Computed values

DFT (r2SCAN) gives a neutral Te vacancy (next to 3 Zn) in a sheet of SnZnTe2 (36-atom cell) a computed largest Eg near the Fermi energy of 0.931 eV and a computed highest occupied to lowest unoccupied eigenvalue gap of 0.315 eV.

hybrid DFT (HSE06) gives a neutral Zr vacancy in Zr3PdNiCuAl3 [P-6] (27-atom simulation cell, with respect to the elemental phases) (remark: doubtful: it includes the strain energy of another functional's geometry) an energy of formation of 3.6 eV.

PET-MAD-S 1.6 (machine-learned potential) gives Sr4SiGeF16 [C2/m] a formation energy per atom of -3.7 eV/atom.

DFT (r2SCAN) gives a neutral Mg vacancy in MgVSiO5 [Cc] (32-atom host supercell) a computed largest Eg near the Fermi energy of 1.704 eV and a computed highest occupied to lowest unoccupied eigenvalue gap of 0.064 eV.

PBEsol+SOC gives the (1 0 0) face of CaMnSb2 [P4/nmm] (film 6.4 angstroms in thickness) (remark: not the ground state) a surface energy σ of 0.8 J m-2.

hybrid DFT (HSE06) gives Rh3In [I4/mmm] (remark: doubtful: it includes the strain energy of another functional's geometry) a formation energy per atom of -0.3 eV/atom.

rVV10 predicts that a two-dimensional crystal of SnS [Cmc21] (N = 2 layers) has a cleaving energy of 0.5 J m-2.

optB86b-vdW gives the (1 0 0) face of UCu2Ge2 [I4/mmm] (film 7.9 angstroms in thickness) a density of states within about 0.2 eV of the Fermi energy of 1.763 states/eV per atom, a spin polarization near the Fermi level of 28.62 % and a max. atomic spin moment ms of 2.631 Bohr magnetons.

DFT (r2SCAN) gives Y3NiZn2Al3 [P-62m] a density of states within about 0.4 eV of the Fermi energy of 0.591 states/eV per atom.

r²SCAN-L predicts that substitutional Ga in α-Ti [P63/mmc] (3.12% Ga doping) has a density of states within about 0.4 eV of the Fermi energy of 1.214 states/eV per atom.

DFT-PBEsol predicts that a neutral Pd vacancy (next to 3 Ca and 6 In) in CaPdIn [P31m] (27-atom host supercell) has a density of states within about 0.4 eV of the Fermi energy of 0.498 states/eV per atom.

rVV10 gives a neutral F interstitial defect in TiMo3Te8 [Pmm2] (24-atom simulation cell, with respect to the elemental phases) an energy of formation of -2.2 eV.

AM05 predicts that a substitutional W impurity at the In site in InN [F-43m] (1 of 27 replaced) has a computed highest occupied to lowest unoccupied eigenvalue gap of 0.000 eV.

DFT-PBEsol predicts that the (101) surface of CaCo2As2 [I4/mmm] (3.7 Å film) has a magnetization M of 0.0 Bohr magnetons per atom.

DFT-PBEsol gives CoCuSn3 [P63mc] an average volume per atom of 19 Å³/atom.

DFT-PBEsol gives a substitutional Sb impurity at the Ga site in V2GaC [P63/mmc] (1 of 8 replaced) a ΔE_sub of 0.8 eV.

hybrid DFT (HSE06) gives a (001)-oriented film of LiYbO2 (ca. 7 Å thick) a density of states within about 0.2 eV of the Fermi energy of 0.496 states/eV per atom.

DFT (r2SCAN) gives a substitutional Ga impurity at the In site in InAl4P3Sb2 [R3m] (1 of 4 replaced) a ΔE_sub of -0.1 eV.

r²SCAN+SOC predicts that a two-dimensional crystal of ordered WS1.5Te0.5 [C2/m] (1-layer-thick film) (remark: doubtful: it includes the strain energy of another functional's geometry) has a formation energy per atom of -0.6 eV/atom.

DFT (r2SCAN) predicts that the (10-11) face of Nb3W2Mo2 [R-3m] (film 11.5 angstroms in thickness) has a work function Φ of 4.1 eV.

DFT-PBEsol predicts that Pt3PdCo2Si6 [Pmm2] has a polycrystalline transverse sound velocity of 2.780 km/s and an elastic Debye temperature θD of 392.9 K.

HSE12s predicts that a substitutional Hg impurity at the Au site in Mg2PdAu4Zn [P4/mmm] (1 of 16 replaced) has a density of states within about 0.4 eV of the Fermi energy of 0.243 states/eV per atom.

DFT-PBEsol predicts that the (101) surface of MgTiAu4 [P4/mmm] (12.7 Å film) has a surface energy σ of 1.7 J m-2.

DFT-PBEsol gives a substitutional Cu impurity at the Rh site in ScRh2CoC [P4/mmm] (1 of 12 replaced) a density of states within about 0.4 eV of the Fermi energy of 0.449 states/eV per atom.